Calculated properties

[r2SCAN+rVV10] K2TaNbO6 (P4/mmm) (remark: doubtful: it includes the strain energy of another functional's geometry): formation energy = -2.94 eV per atom